First-principles data

Formula, Space group, System, Functional, Remark, Result
W2MoGe2Si4, I4mm, "(110) surface, 6.9 Å film", HSE06, -, electronic DOS in a window of about ±0.2 eV centered on the Fermi energy 0.550 states/eV per atom
BaPdP, P-6m2, "(11-20) face, 8.3-Å-thick slab", HSE06, -, electronic DOS in a window of about ±0.2 eV centered on the Fermi energy 0.248 states/eV per atom
Mg6Pt5Ag, P2/m, "(001) surface, 6.8 Å film", PBEsol, doubtful, electronic DOS in a window of about ±0.2 eV centered on the Fermi energy 0.306 states/eV per atom
Au6In2Sn, C2/m, -, BEEF-vdW, -, electronic DOS in a window of about ±0.2 eV centered on the Fermi energy 0.300 states/eV per atom
Y4RuCu3, P4/mmm, "(110) face, 4.8-Å-thick slab", r2SCAN, -, electronic DOS in a window of about ±0.2 eV centered on the Fermi energy 0.807 states/eV per atom
TaW4, I4/m, -, r²SCAN-L, -, electronic DOS in a window of about ±0.2 eV centered on the Fermi energy 0.366 states/eV per atom
V2Ru, P-3m1, "(10-10) face, 10.9-Å-thick slab", PBEsol, -, electronic DOS in a window of about ±0.2 eV centered on the Fermi energy 0.940 states/eV per atom
V5Ge, Cmmm, -, r²SCAN+D3(BJ)-ATM+SOC, -, electronic DOS in a window of about ±0.2 eV centered on the Fermi energy 0.820 states/eV per atom
Nb5V, C2/m, "(100) face, 9.7-Å-thick slab", r²SCAN+SOC, -, electronic DOS in a window of about ±0.2 eV centered on the Fermi energy 1.065 states/eV per atom
Sr2P, Fd-3m, "(001) surface, 9.3 Å film", r2SCAN, -, electronic DOS in a window of about ±0.2 eV centered on the Fermi energy 0.559 states/eV per atom
Ba2Cu3O5, Immm, "(010) surface, 7.9 Å film", r2SCAN, -, electronic DOS in a window of about ±0.2 eV centered on the Fermi energy 0.451 states/eV per atom
MgNbCo2, P4/mmm, "(110) face, 6.4-Å-thick slab", PBEsol, -, electronic DOS in a window of about ±0.2 eV centered on the Fermi energy 0.741 states/eV per atom; highest spin magnetic moment among all atomic sites 0.000 μB
Nb2Pt, -, "thin film exposing the (101) face, approximately 12 Å thick, with V on the outermost Nb sites", HSE06, -, electronic DOS in a window of about ±0.2 eV centered on the Fermi energy 0.617 states/eV per atom; spin polarization P close to the Fermi level 2.83 %; highest spin magnetic moment among all atomic sites 2.401 μB
MnNi3, I4/mmm, "(100) face, 8.8-Å-thick slab", HSE06, -, electronic DOS in a window of about ±0.2 eV centered on the Fermi energy 0.266 states/eV per atom; spin polarization P close to the Fermi level -3.59 %; highest spin magnetic moment among all atomic sites 4.175 μB
Ca2PdCuAl4, Amm2, "(010) surface, 6.2 Å film", r2SCAN, -, electronic DOS in a window of about ±0.2 eV centered on the Fermi energy 0.697 states/eV per atom
Sc3BiTe2, Immm, "(001) face, 18.6-Å-thick slab", r²SCAN+SOC, -, electronic DOS in a window of about ±0.2 eV centered on the Fermi energy 0.765 states/eV per atom
Fe3AlGe, R-3m, "(10-11) face, 8.4-Å-thick slab", r2SCAN, -, electronic DOS in a window of about ±0.2 eV centered on the Fermi energy 0.604 states/eV per atom; spin polarization P close to the Fermi level -24.49 %; highest spin magnetic moment among all atomic sites 2.732 μB
PdCu3, I4/mmm, "(100) face, 7.4-Å-thick slab", r2SCAN, -, electronic DOS in a window of about ±0.2 eV centered on the Fermi energy 0.327 states/eV per atom
YPtNi, P-62m, -, PBEsol, -, electronic DOS in a window of about ±0.2 eV centered on the Fermi energy 0.557 states/eV per atom; polycrystalline shear modulus in the Voigt-Reuss-Hill approximation 50.40 GPa; modulus of elasticity (Hill average) 135.5 GPa; elastic stiffness constant C11 211.4 GPa; elastic stiffness constant C12 121.0 GPa; elastic stiffness constant C13 108.3 GPa
Zr3TiRh4, P4/mmm, "(110) surface, 8.8 Å film", HSE06, -, electronic DOS in a window of about ±0.2 eV centered on the Fermi energy 0.515 states/eV per atom
Cr3Pd2, -, "thin film exposing the (110) face, thickness t ≈ 8 Å", vdW-DF-C09, -, electronic DOS in a window of about ±0.2 eV centered on the Fermi energy 0.920 states/eV per atom
WReSe4, Pmmn, "two-dimensional structure, 3-layer stack", HSE06+D3(BJ), -, electronic DOS in a window of about ±0.2 eV centered on the Fermi energy 0.315 states/eV per atom
Fe2Zr3Si4, -, "thin film exposing the (010) face, ~8 Å thick, indexed on the ordered crystal's axes, outermost Fe replaced by Co", HISS, -, electronic DOS in a window of about ±0.2 eV centered on the Fermi energy 0.281 states/eV per atom; spin polarization P close to the Fermi level -7.60 %; highest spin magnetic moment among all atomic sites 2.404 μB
Ir4Co, I4/m, "(110) face, 12.6-Å-thick slab", SCAN+rVV10, -, electronic DOS in a window of about ±0.2 eV centered on the Fermi energy 0.965 states/eV per atom; spin polarization P close to the Fermi level -5.72 %; highest spin magnetic moment among all atomic sites 1.792 μB